Simulation summary

crystal  symmetry  system  theory  mean distance to the nearest neighbour [Å]  mean distance from the Si site to its 12 nearest neighbours [Å]
Nb3Si  Pm-3m  cell parameters taken from Nb3Ge  r²SCAN  2.890  2.890